First-principles data

Formula & System & Functional & Remark & Arrhenius activation energy of molecular desorption (250 °C) [eV] & Log10 of the prefactor of molecular desorption in s⁻¹ (250 °C) & Log10 of the rate constant of molecular desorption in s⁻¹ (150 °C) & Log10 of the rate constant of molecular desorption in s⁻¹ (250 °C) & Log10 of the rate constant of molecular desorption in s⁻¹ (350 °C) & Log10 of the rate constant of molecular desorption in s⁻¹ (450 °C) \\
\hline
bare W(110) & H2O adsorbed on a full inhibitor layer of CF3COOH (bound by CF3COOH → C2OF3* + O* + ½ H2; 3.4 per nm²), 1.48 nm² cell & transition-state theory on r2SCAN+rVV10 & this method missed its lab check on layers' densities and losses & 0.80 & 16.1 & 6.6 & 8.4 & 9.6 & 10.5 \\